Calculated properties

WCl₆ + AlI₃ → WCl₅I + AlClI₂ (gas-phase ligand exchange)
functional: PW6B95-D3(BJ)//ωB97X-D3(BJ)
remark: not checked against measurements
molar reaction enthalpy Δ_rH at T = 298 K: -3.2 kJ mol⁻¹

Al₃Cu₂ [P-3m1, #164], aluminum-on-copper antisite defect
functional: r2SCAN
Ω_rel (supercell size: 135 sites): 9.0 Å^3

Si(110) with a single hydrogen atom chemisorbed on each first-layer silicon atom, etch step (*Si)(*SiH)2SiH + H(g) → (*SiH)2SiH2 + *Si• (H• breaking the Si-Si back bond), in-plane cell area of 1.25 nm²
functional: r2SCAN+rVV10
remark: its k-points omit Γ, so the gap may be too wide
HOMO level of the slab before the etch step (E_vac = 0): -5.31 eV
LUMO level of the slab before the etch step (E_vac = 0): -3.23 eV

tetragonal F₂Mg, aluminum replacing magnesium
functional: r2SCAN
remark: this charge state isn't settled
shortest Al–F bond length, q = 0: 1.89 Å
Al off-site displacement, q = 0: 0.06 Å